Calculated properties

gaseous Y(NH2)(OEt)2 (name: amidodiethoxoyttrium) was studied in G0W0@ωB97X-D3(BJ)//ωB97X-D3(BJ) (remark: not checked against measurements), where its binding energy of occupied level 1 (counted from the highest, with levels of like energy grouped) equals 8.8 eV, its binding energy of occupied level 2 (counted from the highest, with levels of like energy grouped) equals 9.8 eV, its binding energy of occupied level 3 (counted from the highest, with levels of like energy grouped) equals 10.0 eV, its binding energy of occupied level 4 (counted from the highest, with levels of like energy grouped) equals 11.7 eV, its binding energy of occupied level 5 (counted from the highest, with levels of like energy grouped) equals 13.0 eV and its binding energy of occupied level 6 (counted from the highest, with levels of like energy grouped) equals 13.2 eV. Within G0W0@ωB97X-D3(BJ)//ωB97X-D3(BJ), gaseous AlMe(NMe3) (name: methyl(trimethylamine)aluminium) is found to have a binding energy of occupied level 1 (counted from the highest, with levels of like energy grouped) of 6.4 eV. Within G0W0@ωB97X-D3(BJ)//ωB97X-D3(BJ), gaseous SiEt3Cl (name: chlorotriethylsilane) is found to have a binding energy of occupied level 1 (counted from the highest, with levels of like energy grouped) of 10.3 eV, a binding energy of occupied level 2 (counted from the highest, with levels of like energy grouped) of 11.8 eV, a binding energy of occupied level 3 (counted from the highest, with levels of like energy grouped) of 12.0 eV, a binding energy of occupied level 4 (counted from the highest, with levels of like energy grouped) of 12.6 eV, a binding energy of occupied level 5 (counted from the highest, with levels of like energy grouped) of 12.9 eV and a binding energy of occupied level 6 (counted from the highest, with levels of like energy grouped) of 12.9 eV. Within G0W0@ωB97X-D3(BJ)//ωB97X-D3(BJ), gaseous Fe(C2H4)(CO)4 (name: tetracarbonyl(ethylene)iron) (remark: not checked against measurements) is found to have a binding energy of occupied level 1 (counted from the highest, with levels of like energy grouped) of 8.1 eV, a binding energy of occupied level 2 (counted from the highest, with levels of like energy grouped) of 8.2 eV, a binding energy of occupied level 3 (counted from the highest, with levels of like energy grouped) of 9.0 eV, a binding energy of occupied level 4 (counted from the highest, with levels of like energy grouped) of 9.3 eV, a binding energy of occupied level 5 (counted from the highest, with levels of like energy grouped) of 10.6 eV and a binding energy of occupied level 6 (counted from the highest, with levels of like energy grouped) of 13.0 eV. Within G0W0@ωB97X-D3(BJ)//ωB97X-D3(BJ), gaseous AlH2(OiPr) (name: dihydrido(isopropoxo)aluminium) is found to have a binding energy of occupied level 1 (counted from the highest, with levels of like energy grouped) of 10.7 eV. gaseous Sn(CH2tBu)Cl3 (name: trichloro(neopentyl)tin) was studied in G0W0@ωB97X-D3(BJ)//ωB97X-D3(BJ), where its binding energy of occupied level 1 (counted from the highest, with levels of like energy grouped) equals 10.8 eV. gaseous Ir(CO)4 (name: tetracarbonyliridium) was studied in G0W0@ωB97X-D3(BJ)//ωB97X-D3(BJ) (remark: not checked against measurements), where its binding energy of occupied level 1 (counted from the highest, with levels of like energy grouped) equals 7.1 eV, its binding energy of occupied level 2 (counted from the highest, with levels of like energy grouped) equals 9.3 eV, its binding energy of occupied level 3 (counted from the highest, with levels of like energy grouped) equals 9.7 eV, its binding energy of occupied level 4 (counted from the highest, with levels of like energy grouped) equals 9.9 eV, its binding energy of occupied level 5 (counted from the highest, with levels of like energy grouped) equals 11.4 eV and its binding energy of occupied level 6 (counted from the highest, with levels of like energy grouped) equals 15.3 eV. gaseous Ti(SH)2 (name: bis(sulfanyl)titanium) was studied in G0W0@ωB97X-D3(BJ)//ωB97X-D3(BJ) (remark: not checked against measurements), where its binding energy of occupied level 1 (counted from the highest, with levels of like energy grouped) equals 7.9 eV, its binding energy of occupied level 2 (counted from the highest, with levels of like energy grouped) equals 8.8 eV, its binding energy of occupied level 3 (counted from the highest, with levels of like energy grouped) equals 9.7 eV, its binding energy of occupied level 4 (counted from the highest, with levels of like energy grouped) equals 9.9 eV, its binding energy of occupied level 5 (counted from the highest, with levels of like energy grouped) equals 10.1 eV and its binding energy of occupied level 6 (counted from the highest, with levels of like energy grouped) equals 11.0 eV. gaseous CuF(dmap) (name: (1-dimethylamino-2-propoxo)fluorocopper) was studied in G0W0@ωB97X-D3(BJ)//ωB97X-D3(BJ) (remark: not checked against measurements), where its binding energy of occupied level 1 (counted from the highest, with levels of like energy grouped) equals 9.2 eV, its binding energy of occupied level 2 (counted from the highest, with levels of like energy grouped) equals 9.4 eV, its binding energy of occupied level 3 (counted from the highest, with levels of like energy grouped) equals 10.0 eV, its binding energy of occupied level 4 (counted from the highest, with levels of like energy grouped) equals 10.6 eV, its binding energy of occupied level 5 (counted from the highest, with levels of like energy grouped) equals 10.9 eV and its binding energy of occupied level 6 (counted from the highest, with levels of like energy grouped) equals 11.5 eV. Within G0W0@ωB97X-D3(BJ)//ωB97X-D3(BJ), gaseous SF4Br (name: bromotetrafluorosulfur) (remark: not checked against measurements; a species has a lower, rearranged form) is found to have a binding energy of occupied level 1 (counted from the highest, with levels of like energy grouped) of 11.2 eV, a binding energy of occupied level 2 (counted from the highest, with levels of like energy grouped) of 12.1 eV, a binding energy of occupied level 3 (counted from the highest, with levels of like energy grouped) of 14.2 eV, a binding energy of occupied level 4 (counted from the highest, with levels of like energy grouped) of 15.0 eV, a binding energy of occupied level 5 (counted from the highest, with levels of like energy grouped) of 15.8 eV and a binding energy of occupied level 6 (counted from the highest, with levels of like energy grouped) of 16.1 eV. gaseous Ru(CO)4(OH2) (name: aquatetracarbonylruthenium) was studied in G0W0@ωB97X-D3(BJ)//ωB97X-D3(BJ) (remark: not checked against measurements), where its binding energy of occupied level 1 (counted from the highest, with levels of like energy grouped) equals 7.9 eV, its binding energy of occupied level 2 (counted from the highest, with levels of like energy grouped) equals 9.7 eV, its binding energy of occupied level 3 (counted from the highest, with levels of like energy grouped) equals 14.4 eV, its binding energy of occupied level 4 (counted from the highest, with levels of like energy grouped) equals 14.7 eV, its binding energy of occupied level 5 (counted from the highest, with levels of like energy grouped) equals 15.4 eV and its binding energy of occupied level 6 (counted from the highest, with levels of like energy grouped) equals 15.8 eV. Within G0W0@ωB97X-D3(BJ)//ωB97X-D3(BJ), gaseous NbF5(thf) (name: pentafluoro(tetrahydrofuran)niobium) (remark: not checked against measurements) is found to have a binding energy of occupied level 1 (counted from the highest, with levels of like energy grouped) of 11.7 eV, a binding energy of occupied level 2 (counted from the highest, with levels of like energy grouped) of 13.2 eV, a binding energy of occupied level 3 (counted from the highest, with levels of like energy grouped) of 13.5 eV, a binding energy of occupied level 4 (counted from the highest, with levels of like energy grouped) of 13.8 eV, a binding energy of occupied level 5 (counted from the highest, with levels of like energy grouped) of 13.9 eV and a binding energy of occupied level 6 (counted from the highest, with levels of like energy grouped) of 14.4 eV. gaseous TaCpCl4 (name: tetrachloro(cyclopentadienyl)tantalum) was studied in G0W0@ωB97X-D3(BJ)//ωB97X-D3(BJ) (remark: not checked against measurements), where its binding energy of occupied level 1 (counted from the highest, with levels of like energy grouped) equals 10.1 eV, its binding energy of occupied level 2 (counted from the highest, with levels of like energy grouped) equals 10.1 eV, its binding energy of occupied level 3 (counted from the highest, with levels of like energy grouped) equals 10.9 eV, its binding energy of occupied level 4 (counted from the highest, with levels of like energy grouped) equals 12.1 eV, its binding energy of occupied level 5 (counted from the highest, with levels of like energy grouped) equals 12.2 eV and its binding energy of occupied level 6 (counted from the highest, with levels of like energy grouped) equals 12.8 eV. Within G0W0@ωB97X-D3(BJ)//ωB97X-D3(BJ), gaseous Zr(NMe2)(OH) (name: (dimethylamido)(hydroxo)zirconium) (remark: not checked against measurements; a ground state's spin is unsure; spin-contaminated) is found to have a binding energy of occupied level 1 (counted from the highest, with levels of like energy grouped) of 5.8 eV, a binding energy of occupied level 2 (counted from the highest, with levels of like energy grouped) of 6.0 eV, a binding energy of occupied level 3 (counted from the highest, with levels of like energy grouped) of 8.8 eV, a binding energy of occupied level 4 (counted from the highest, with levels of like energy grouped) of 11.2 eV, a binding energy of occupied level 5 (counted from the highest, with levels of like energy grouped) of 11.9 eV and a binding energy of occupied level 6 (counted from the highest, with levels of like energy grouped) of 12.1 eV. gaseous ZnMe2(NHMe2) (name: (dimethylamine)dimethylzinc) was studied in G0W0@ωB97X-D3(BJ)//ωB97X-D3(BJ), where its binding energy of occupied level 1 (counted from the highest, with levels of like energy grouped) equals 8.7 eV. gaseous Si(nPr)Cl (name: chloro(propyl)silicon) was studied in G0W0@ωB97X-D3(BJ)//ωB97X-D3(BJ), where its binding energy of occupied level 1 (counted from the highest, with levels of like energy grouped) equals 8.8 eV, its binding energy of occupied level 2 (counted from the highest, with levels of like energy grouped) equals 11.7 eV, its binding energy of occupied level 3 (counted from the highest, with levels of like energy grouped) equals 12.0 eV, its binding energy of occupied level 4 (counted from the highest, with levels of like energy grouped) equals 12.7 eV, its binding energy of occupied level 5 (counted from the highest, with levels of like energy grouped) equals 13.4 eV and its binding energy of occupied level 6 (counted from the highest, with levels of like energy grouped) equals 14.4 eV. Within G0W0@ωB97X-D3(BJ)//ωB97X-D3(BJ), gaseous POCl (name: chlorooxophosphorus) is found to have a binding energy of occupied level 1 (counted from the highest, with levels of like energy grouped) of 11.3 eV, a binding energy of occupied level 2 (counted from the highest, with levels of like energy grouped) of 12.5 eV, a binding energy of occupied level 3 (counted from the highest, with levels of like energy grouped) of 14.4 eV, a binding energy of occupied level 4 (counted from the highest, with levels of like energy grouped) of 15.4 eV and a binding energy of occupied level 5 (counted from the highest, with levels of like energy grouped) of 18.9 eV. Within G0W0@ωB97X-D3(BJ)//ωB97X-D3(BJ), gaseous As(NEtMe)2(OH) (name: bis(ethylmethylamino)(hydroxy)arsine) is found to have a binding energy of occupied level 1 (counted from the highest, with levels of like energy grouped) of 8.2 eV, a binding energy of occupied level 2 (counted from the highest, with levels of like energy grouped) of 8.7 eV, a binding energy of occupied level 3 (counted from the highest, with levels of like energy grouped) of 10.5 eV, a binding energy of occupied level 4 (counted from the highest, with levels of like energy grouped) of 11.1 eV, a binding energy of occupied level 5 (counted from the highest, with levels of like energy grouped) of 12.0 eV and a binding energy of occupied level 6 (counted from the highest, with levels of like energy grouped) of 12.3 eV. Within G0W0@ωB97X-D3(BJ)//ωB97X-D3(BJ), gaseous OsO3F2 (name: difluorotrioxoosmium) (remark: not checked against measurements) is found to have a binding energy of occupied level 1 (counted from the highest, with levels of like energy grouped) of 13.6 eV, a binding energy of occupied level 2 (counted from the highest, with levels of like energy grouped) of 14.0 eV, a binding energy of occupied level 3 (counted from the highest, with levels of like energy grouped) of 14.0 eV, a binding energy of occupied level 4 (counted from the highest, with levels of like energy grouped) of 15.6 eV, a binding energy of occupied level 5 (counted from the highest, with levels of like energy grouped) of 16.0 eV and a binding energy of occupied level 6 (counted from the highest, with levels of like energy grouped) of 16.4 eV. gaseous WSCl (name: chlorosulfidotungsten) was studied in G0W0@ωB97X-D3(BJ)//ωB97X-D3(BJ) (remark: not checked against measurements), where its binding energy of occupied level 1 (counted from the highest, with levels of like energy grouped) equals 9.1 eV, its binding energy of occupied level 2 (counted from the highest, with levels of like energy grouped) equals 9.2 eV, its binding energy of occupied level 3 (counted from the highest, with levels of like energy grouped) equals 9.6 eV, its binding energy of occupied level 4 (counted from the highest, with levels of like energy grouped) equals 10.6 eV, its binding energy of occupied level 5 (counted from the highest, with levels of like energy grouped) equals 10.8 eV and its binding energy of occupied level 6 (counted from the highest, with levels of like energy grouped) equals 11.2 eV. gaseous ZrCl3(NH2) (name: amidotrichlorozirconium) was studied in G0W0@ωB97X-D3(BJ)//ωB97X-D3(BJ) (remark: not checked against measurements), where its binding energy of occupied level 1 (counted from the highest, with levels of like energy grouped) equals 10.7 eV, its binding energy of occupied level 2 (counted from the highest, with levels of like energy grouped) equals 11.7 eV, its binding energy of occupied level 3 (counted from the highest, with levels of like energy grouped) equals 12.1 eV, its binding energy of occupied level 4 (counted from the highest, with levels of like energy grouped) equals 12.3 eV, its binding energy of occupied level 5 (counted from the highest, with levels of like energy grouped) equals 12.6 eV and its binding energy of occupied level 6 (counted from the highest, with levels of like energy grouped) equals 13.1 eV. Within G0W0@ωB97X-D3(BJ)//ωB97X-D3(BJ), gaseous Mn(OH)(hfac) (name: (hexafluoroacetylacetonato)(hydroxo)manganese) (remark: not checked against measurements) is found to have a binding energy of occupied level 1 (counted from the highest, with levels of like energy grouped) of 10.0 eV, a binding energy of occupied level 2 (counted from the highest, with levels of like energy grouped) of 10.0 eV, a binding energy of occupied level 3 (counted from the highest, with levels of like energy grouped) of 10.3 eV, a binding energy of occupied level 4 (counted from the highest, with levels of like energy grouped) of 10.7 eV, a binding energy of occupied level 5 (counted from the highest, with levels of like energy grouped) of 10.7 eV and a binding energy of occupied level 6 (counted from the highest, with levels of like energy grouped) of 11.0 eV. gaseous NbOF3 (name: trifluorooxoniobium) was studied in G0W0@ωB97X-D3(BJ)//ωB97X-D3(BJ) (remark: not checked against measurements), where its binding energy of occupied level 1 (counted from the highest, with levels of like energy grouped) equals 13.4 eV, its binding energy of occupied level 2 (counted from the highest, with levels of like energy grouped) equals 13.6 eV, its binding energy of occupied level 3 (counted from the highest, with levels of like energy grouped) equals 15.7 eV, its binding energy of occupied level 4 (counted from the highest, with levels of like energy grouped) equals 16.2 eV, its binding energy of occupied level 5 (counted from the highest, with levels of like energy grouped) equals 16.8 eV and its binding energy of occupied level 6 (counted from the highest, with levels of like energy grouped) equals 17.2 eV. gaseous InCl(OMe) (name: chloro(methoxo)indium) was studied in G0W0@ωB97X-D3(BJ)//ωB97X-D3(BJ) (remark: not checked against measurements), where its binding energy of occupied level 1 (counted from the highest, with levels of like energy grouped) equals 8.8 eV, its binding energy of occupied level 2 (counted from the highest, with levels of like energy grouped) equals 10.4 eV, its binding energy of occupied level 3 (counted from the highest, with levels of like energy grouped) equals 10.5 eV, its binding energy of occupied level 4 (counted from the highest, with levels of like energy grouped) equals 11.4 eV, its binding energy of occupied level 5 (counted from the highest, with levels of like energy grouped) equals 11.4 eV and its binding energy of occupied level 6 (counted from the highest, with levels of like energy grouped) equals 12.7 eV. gaseous GaBr3 (name: gallium tribromide) was studied in G0W0@ωB97X-D3(BJ)//ωB97X-D3(BJ), where its binding energy of occupied level 1 (counted from the highest, with levels of like energy grouped) equals 11.0 eV. gaseous SeF4 (name: selenium tetrafluoride) was studied in G0W0@ωB97X-D3(BJ)//ωB97X-D3(BJ), where its binding energy of occupied level 1 (counted from the highest, with levels of like energy grouped) equals 13.2 eV, its binding energy of occupied level 2 (counted from the highest, with levels of like energy grouped) equals 15.0 eV, its binding energy of occupied level 3 (counted from the highest, with levels of like energy grouped) equals 15.4 eV, its binding energy of occupied level 4 (counted from the highest, with levels of like energy grouped) equals 16.8 eV, its binding energy of occupied level 5 (counted from the highest, with levels of like energy grouped) equals 17.6 eV and its binding energy of occupied level 6 (counted from the highest, with levels of like energy grouped) equals 19.0 eV. gaseous NbCl4(NCO) (name: tetrachloro(isocyanato)niobium) was studied in G0W0@ωB97X-D3(BJ)//ωB97X-D3(BJ) (remark: not checked against measurements), where its binding energy of occupied level 1 (counted from the highest, with levels of like energy grouped) equals 11.2 eV, its binding energy of occupied level 2 (counted from the highest, with levels of like energy grouped) equals 11.5 eV, its binding energy of occupied level 3 (counted from the highest, with levels of like energy grouped) equals 12.0 eV, its binding energy of occupied level 4 (counted from the highest, with levels of like energy grouped) equals 12.3 eV, its binding energy of occupied level 5 (counted from the highest, with levels of like energy grouped) equals 13.0 eV and its binding energy of occupied level 6 (counted from the highest, with levels of like energy grouped) equals 13.4 eV. gaseous SnMe3(NH2) (name: amidotrimethyltin) was studied in G0W0@ωB97X-D3(BJ)//ωB97X-D3(BJ), where its binding energy of occupied level 1 (counted from the highest, with levels of like energy grouped) equals 9.1 eV. Within G0W0@ωB97X-D3(BJ)//ωB97X-D3(BJ), gaseous Ni(OH)(dmap) (name: (1-dimethylamino-2-propoxo)(hydroxo)nickel) (remark: not checked against measurements) is found to have a binding energy of occupied level 1 (counted from the highest, with levels of like energy grouped) of 8.8 eV, a binding energy of occupied level 2 (counted from the highest, with levels of like energy grouped) of 9.2 eV, a binding energy of occupied level 3 (counted from the highest, with levels of like energy grouped) of 9.3 eV, a binding energy of occupied level 4 (counted from the highest, with levels of like energy grouped) of 9.4 eV, a binding energy of occupied level 5 (counted from the highest, with levels of like energy grouped) of 9.9 eV and a binding energy of occupied level 6 (counted from the highest, with levels of like energy grouped) of 10.0 eV. gaseous RhCp2 (name: bis(cyclopentadienyl)rhodium) was studied in G0W0@ωB97X-D3(BJ)//ωB97X-D3(BJ) (remark: not checked against measurements), where its binding energy of occupied level 1 (counted from the highest, with levels of like energy grouped) equals 5.0 eV, its binding energy of occupied level 2 (counted from the highest, with levels of like energy grouped) equals 7.8 eV, its binding energy of occupied level 3 (counted from the highest, with levels of like energy grouped) equals 8.2 eV, its binding energy of occupied level 4 (counted from the highest, with levels of like energy grouped) equals 8.5 eV, its binding energy of occupied level 5 (counted from the highest, with levels of like energy grouped) equals 8.6 eV and its binding energy of occupied level 6 (counted from the highest, with levels of like energy grouped) equals 8.9 eV. Within G0W0@ωB97X-D3(BJ)//ωB97X-D3(BJ), gaseous Fe(dmbd)(CO)3 (name: tricarbonyl(2,3-dimethylbutadiene)iron) (remark: not checked against measurements) is found to have a binding energy of occupied level 1 (counted from the highest, with levels of like energy grouped) of 8.0 eV, a binding energy of occupied level 2 (counted from the highest, with levels of like energy grouped) of 8.4 eV, a binding energy of occupied level 3 (counted from the highest, with levels of like energy grouped) of 8.6 eV, a binding energy of occupied level 4 (counted from the highest, with levels of like energy grouped) of 8.9 eV, a binding energy of occupied level 5 (counted from the highest, with levels of like energy grouped) of 9.1 eV and a binding energy of occupied level 6 (counted from the highest, with levels of like energy grouped) of 10.9 eV. Within G0W0@ωB97X-D3(BJ)//ωB97X-D3(BJ), gaseous SnMe3(NC4H8) (name: trimethyl(pyrrolidino)tin) is found to have a binding energy of occupied level 1 (counted from the highest, with levels of like energy grouped) of 7.9 eV.